{"compound": "C8H4I2O2", "space_group": "C2/c", "system": "in the C8H4Br2O2 lattice", "method": "r²SCAN+D3(BJ)", "theoretical band gap [eV]": 3.6}